Computed values

[r2SCAN+rVV10] single Sb adatom on β-Si3N4(10-10) with 4.5 NH2 and 4.5 NH per nm², non-reacted adsorption configuration (remark: this method missed its lab check): adsorption energy relative to the isolated gas-phase atom (positive = exothermic) = 0.41 eV
[RPBE] a single Ti adatom on Rh(111), unreacted with the surface (remark: the same calculation in r2SCAN+rVV10 missed its lab check): adsorption energy relative to the isolated gas-phase atom (positive = exothermic) = 5.91 eV
[HSE06+D3(BJ)//r2SCAN+rVV10] Nb single adatom on hydroxylated α-Al2O3 (0001), bridging OH density 15.3 nm⁻², non-reacted adsorption configuration (remark: the same calculation in r2SCAN+rVV10 missed its lab check; rests on an intact structure that is metastable against reacting with the surface): adsorption energy relative to the isolated gas-phase atom (positive = exothermic) = 1.56 eV
[RPBE] isolated Re adatom on Ta(110), non-reacted adsorption configuration (remark: the same calculation in r2SCAN+rVV10 missed its lab check): adsorption energy relative to the isolated gas-phase atom (positive = exothermic) = 6.31 eV
[PBEsol] single Ag adatom on hydroxylated monoclinic HfO2(-111), with 2.3 terminal OH and 2.3 bridging OH per nm², non-reacted adsorption configuration (remark: the same calculation in r2SCAN+rVV10 missed its lab check): adsorption energy relative to the isolated gas-phase atom (positive = exothermic) = 0.65 eV
[PBEsol] a single In adatom on bare cubic TaN(100), distorted, unreacted with the surface (remark: the same calculation in r2SCAN+rVV10 missed its lab check; a soft, vacancy-free slab, unlike the real crystal): adsorption energy relative to the isolated gas-phase atom (positive = exothermic) = 2.43 eV
[RPBE] single Ni adatom on TiN(111) with 1 ML of F occupying the sites of the next N layer, non-reacted adsorption configuration (remark: the same calculation in r2SCAN+rVV10 missed its lab check; rests on an intact structure that is metastable against reacting with the surface; an idealized termination): adsorption energy relative to the isolated gas-phase atom (positive = exothermic) = 0.82 eV
[PBEsol] single Mn adatom on bare C54-TiSi2(001), non-reacted adsorption configuration (remark: the same calculation in r2SCAN+rVV10 missed its lab check; rests on an intact structure that is metastable against reacting with the surface; the thin slab distorts; the surface is metastable, as it has a lower form): adsorption energy relative to the isolated gas-phase atom (positive = exothermic) = 3.08 eV
[r2SCAN+rVV10] a single Sb adatom on α-cristobalite SiO2(101) with 2.4 OSiMe3 and 2.4 OH per nm², unreacted with the surface (remark: this method missed its lab check; an atom lies within the surface): adsorption energy relative to the isolated gas-phase atom (positive = exothermic) = 0.24 eV
[r2SCAN+rVV10] a single Re adatom on monolayer MoSe2, unreacted with the surface (remark: this method missed its lab check; rests on an intact structure that is metastable against reacting with the surface): adsorption energy relative to the isolated gas-phase atom (positive = exothermic) = 1.29 eV
[PBEsol] isolated Re adatom on H-terminated Si(100)-(2×1) (one H per dimer atom), including reactions with the surface (remark: the same calculation in r2SCAN+rVV10 missed its lab check; an atom lies within the surface; it reacts with the surface, and a lower structure may well be missing): adsorption energy relative to the isolated gas-phase atom (positive = exothermic) = 6.17 eV
[r2SCAN+rVV10] single Ta adatom on bare rutile TiO2(110), non-reacted adsorption configuration (remark: this method missed its lab check; rests on an intact structure that is metastable against reacting with the surface; depends on the slab's thickness): adsorption energy relative to the isolated gas-phase atom (positive = exothermic) = 5.50 eV
[rev-vdW-DF2] lone In adatom on bare wurtzite ZnO(10-10), non-reacted adsorption configuration (remark: the same calculation in r2SCAN+rVV10 missed its lab check): adsorption energy relative to the isolated gas-phase atom (positive = exothermic) = 2.42 eV
[r2SCAN+rVV10] single In_ad on Mo(110) + 0.5 ML O (2×1 adlayer in 3-fold hollows), non-reacted adsorption configuration (remark: this method missed its lab check): adsorption energy relative to the isolated gas-phase atom (positive = exothermic) = 2.74 eV